First-principles data

Task: estimate the BEEF-vdW result for Zr$_{2}$Rh$_{2}$In [#127].
Answer: near-Fermi-level density of states (DOS, window half-width ≈ 0.4 eV) 0.688 states/eV per atom

Task: estimate the mBEEF result for Mg$_{10}$LaPd$_{2}$ [#2].
Answer: near-Fermi-level density of states (DOS, window half-width ≈ 0.4 eV) 0.489 states/eV per atom

Task: estimate the HSE06 result for ZrNb3N4 [P-6m2].
Answer: near-Fermi-level density of states (DOS, window half-width ≈ 0.4 eV) 0.190 states/eV per atom

Q: What does r²SCAN+SOC give for a neutral N interstitial in Hf2AlN MAX phase [P63/mmc] (32-atom cell)?
A: The near-Fermi-level density of states (DOS, window half-width ≈ 0.4 eV) is 0.339 states/eV per atom.

Q: What does r²SCAN give for neutral interstitial Au in Sr$_{2}$Au$_{2}$Ge$_{3}$ [#11] (28-atom cell)?
A: The near-Fermi-level density of states (DOS, window half-width ≈ 0.4 eV) is 0.311 states/eV per atom.

Task: estimate the TM result for Ni on the Ta site (site 2 of 2) in 6R-tantalum disulfide [#160] (1 in 8).
Answer: near-Fermi-level density of states (DOS, window half-width ≈ 0.4 eV) 0.417 states/eV per atom

Task: estimate the GGA-PBEsol result for Ca$_{2}$MgRh$_{4}$As$_{3}$ [#115].
Answer: near-Fermi-level density of states (DOS, window half-width ≈ 0.4 eV) 0.514 states/eV per atom

Task: estimate the TM result for Ti$_{3}$Ir$_{2}$NiAl$_{3}$ [#189].
Answer: near-Fermi-level density of states (DOS, window half-width ≈ 0.4 eV) 0.446 states/eV per atom

Task: estimate the r²SCAN result for Au on the Cu site in TiAgCu$_{4}$ [#216] (1 in 16).
Answer: near-Fermi-level density of states (DOS, window half-width ≈ 0.4 eV) 0.595 states/eV per atom

Task: estimate the BEEF-vdW result for Fe$_{3}$ZnAl$_{4}$ [#123] (remark: doubtful).
Answer: near-Fermi-level density of states (DOS, window half-width ≈ 0.4 eV) 0.877 states/eV per atom, degree of spin polarisation around E$_{F}$ 6.85 % and maximum local spin moment 1.553 μ_B

Task: estimate the HSE06 result for Nb on the In site in D019 Ti$_{3}$In (1 in 6).
Answer: near-Fermi-level density of states (DOS, window half-width ≈ 0.4 eV) 0.685 states/eV per atom

Task: estimate the r²SCAN result for Fe$_{6}$GeGa [#187].
Answer: near-Fermi-level density of states (DOS, window half-width ≈ 0.4 eV) 0.546 states/eV per atom, degree of spin polarisation around E$_{F}$ -29.11 % and maximum local spin moment 2.487 μ_B

Q: What does r²SCAN give for Al on the Zn site in BaPtZn [#194] (1 in 12)?
A: The near-Fermi-level density of states (DOS, window half-width ≈ 0.4 eV) is 0.451 states/eV per atom.

Q: What does GFN1-xTB (tight binding) give for Ta on the Ti site in NiAs-type titanium monosulfide (1 in 18)?
A: The near-Fermi-level density of states (DOS, window half-width ≈ 0.4 eV) is 3.036 states/eV per atom.

Q: What does rVV10 give for a neutral Te-on-P antisite in UPTe [I4/mmm] (30-atom cell)?
A: The near-Fermi-level density of states (DOS, window half-width ≈ 0.4 eV) is 1.730 states/eV per atom, the degree of spin polarisation around E$_{F}$ is 69.21 %, the total spin magnetic moment of the cell is 17.27 μ_B and the maximum local spin moment is 1.641 μ_B.

Q: What does HSEsol give for Ge on the Al site in Nb$_{4}$AlC$_{2}$P [#187] (1 in 4)?
A: The near-Fermi-level density of states (DOS, window half-width ≈ 0.4 eV) is 0.305 states/eV per atom.

Q: What does HSEsol give for a neutral Cu antisite on the Mg site in SrMgCu$_{2}$ [#194] (32-atom cell)?
A: The near-Fermi-level density of states (DOS, window half-width ≈ 0.4 eV) is 0.395 states/eV per atom.

Task: estimate the WC result for a neutral missing Ba atom (site 2 of 2) in Ba$_{3}$Sc$_{2}$TaO$_{9}$ [#164] (30-atom cell).
Answer: near-Fermi-level density of states (DOS, window half-width ≈ 0.4 eV) 0.708 states/eV per atom

Q: What does BEEF-vdW give for Zn on the Mg site in Mg$_{2}$La$_{3}$Au$_{3}$Sn [#38] (1 in 8)?
A: The near-Fermi-level density of states (DOS, window half-width ≈ 0.4 eV) is 0.676 states/eV per atom.

Task: estimate the SOGGA result for Hf$_{3}$Zr$_{3}$Ga$_{2}$O$_{2}$ [#8].
Answer: near-Fermi-level density of states (DOS, window half-width ≈ 0.4 eV) 0.531 states/eV per atom and enthalpy of mixing ΔH$_{mix}$ from the Cmcm end members Zr$_{3}$GaO and Hf$_{3}$GaO 3.081 meV atom⁻¹

Q: What does HSE06 give for Sc$_{3}$HfAl$_{8}$ [#160]?
A: The near-Fermi-level density of states (DOS, window half-width ≈ 0.4 eV) is 0.372 states/eV per atom.

Q: What does GGA-PBEsol give for LaAg4Sn [F-43m]?
A: The near-Fermi-level density of states (DOS, window half-width ≈ 0.4 eV) is 0.498 states/eV per atom, the G$_{H}$ is 11.44 GPa, the Young's modulus (Voigt–Reuss–Hill average) is 32.89 GPa, the elastic stiffness constant C$_{11}$ is 91.72 GPa, the elastic stiffness constant C$_{12}$ is 86.51 GPa and the elastic stiffness constant C$_{44}$ is 26.92 GPa.

Q: What does HSE06 give for V6CrMo4In [Imm2]?
A: The near-Fermi-level density of states (DOS, window half-width ≈ 0.4 eV) is 0.579 states/eV per atom and the enthalpy of mixing ΔH$_{mix}$ from the Immm end members V$_{6}$Cr$_{5}$In and V$_{6}$Mo$_{5}$In is 14.56 meV atom⁻¹.

Task: estimate the LDA result for Ca$_{2}$Ru$_{2}$O$_{7}$ [#141].
Answer: near-Fermi-level density of states (DOS, window half-width ≈ 0.4 eV) 0.679 states/eV per atom